Task: estimate the r²SCAN+rVV10 result for orthorhombic Tl₄AgInH₈ [#65].
Answer: DOS within ~0.4 eV of E_F 0.199 states/eV per atom

Q: What does PBE+D3(BJ) give for monoclinic Sn₂Re₂S₇Se [#6]?
A: The DOS within ~0.4 eV of E_F is 0.363 states/eV per atom.

Q: What does DFT (LDA) give for hexagonal Pd₈Pb₃Si [#187] (at 12 GPa)?
A: The DOS within ~0.4 eV of E_F is 0.429 states/eV per atom.

Task: estimate the LAK result for monoclinic Nb₆C₅.
Answer: DOS within ~0.4 eV of E_F 0.327 states/eV per atom